Calculated properties

At the r²SCAN level, a Sb-on-B substitution (SbB) in niobium boride (NbB2) (P6/mmm, #191) shows a Bader charge on Sb of -0.49 e, a Sb magnetic moment of 0 Bohr magnetons, a trace of the relaxation volume tensor of 21.4 Å³, a minimum Sb-B distance of 2.10 Å and a minimum Sb-Nb distance of 2.66 Å.